Calculated properties

compound; space group; system; theory; remark; result
BaAlAsPO8; P3m1; under +5.4% shear between [1-100] and [0001]; PBEsol; -; "density of states within about 0.4 eV of the Fermi energy 0.516 states/eV per atom; total energy per atom referenced to zero strain 3.421 meV atom⁻¹; tangential stress 1.468 GPa"
Cr5NiTe8; P2/m; -; PBEsol; -; average volume per atom 22 A^3/atom
ZnFe3S4; P-43m; -; PBEsol; "not the ground state; doubtful"; frequency of the lowest Γ-point optical mode (negative values denote imaginary frequencies) 103.3 cm^-1
La5ZnPb3; P6_3/mcm; +1.6% biaxial strain in (0001), no Poisson relaxation; HSE06; -; density of states within about 0.4 eV of the Fermi energy 0.841 states/eV per atom
Ga5P3As2; C2; -; r2SCAN; -; "E_onset (α = 10 μm⁻¹) 2.660 eV; power reflection coefficient at 589 nm 32.47 %; n at 589 nm 3.646; optical extinction coefficient at a wavelength of 589 nm 0.114; n at 193 nm 1.485; optical extinction coefficient at a wavelength of 193 nm 2.962"
BaZn2Bi2; I4/mmm; +1.5% uniaxial strain along [110], other dimensions held; WC; -; density of states within about 0.2 eV of the Fermi energy 0.285 states/eV per atom
La2RhPt3Pb4; P-4m2; -; PET-OMAD-S (machine-learned potential); -; average volume per atom 24 A^3/atom
MnFeCo2Ni4; Pmm2; -; PBEsol+DMFT; -; "largest screened d-shell local moment in the paramagnetic phase 3.425 Bohr magnetons; maximum short-time (τ = 0) d-shell moment 3.610 Bohr magnetons"